Within HSE06 hybrid DFT, PuAcO$_5$ in Immm, No. 71 is found to have a calculated band-gap energy of 2.95 eV.